Simulation summary

BaCrRuH6 (P42/mmc, No. 131); r2SCAN; magnetic moment per atom 0.00 μ_B/atom
RbIn2Cl2F5 (I4/mmm, No. 139); r2SCAN+rVV10; magnetic moment per atom 0.00 μ_B/atom